First-principles data

Q: What does rev-vdW-DF2 give for BrLuO (Pmmn, #59)?
A: The net spin moment is 0.0 μ_B/atom.

Task: estimate the r2SCAN meta-GGA result for Ti2ZnB2 (P4/mbm).
Answer: net spin moment 0.0 μ_B/atom

Q: What does r²SCAN+D4 give for C5H8O4Se3 (P1, #1)?
A: The net spin moment is 0.0 μ_B/atom.

Task: estimate the r2SCAN meta-GGA result for Ga2MnN3 (Imm2, #44).
Answer: net spin moment 0.7 μ_B/atom

Q: What does r2SCAN meta-GGA give for NdZn5 (P6/mmm, #191) (remark: 4f moments left out)?
A: The net spin moment is 0.0 μ_B/atom.

Q: What does r²SCAN+D4 give for P4S3Br2 (C2)?
A: The net spin moment is 0.0 μ_B/atom.

Q: What does r²SCANh give for Al2Lu2O7Sr (I4/mmm, #139)?
A: The net spin moment is 0.0 μ_B/atom.

Task: estimate the r2SCAN meta-GGA result for Al2Pt3Ti3 (Cmcm, #63).
Answer: net spin moment 0.2 μ_B/atom

Task: estimate the PBE0 result for F4LiY (I41/a, #88).
Answer: net spin moment 0.0 μ_B/atom

Task: estimate the GGA-PBEsol result for H9Zr8 (R32, #155).
Answer: net spin moment 0.0 μ_B/atom

Task: estimate the r²SCAN+U+rVV10 result for V5O4F2 (P-3m1) (remark: the magnetic order is undecided).
Answer: net spin moment 0.0 μ_B/atom

Task: estimate the r2SCAN meta-GGA result for LaPt2Al3 (P6/mmm).
Answer: net spin moment 0.0 μ_B/atom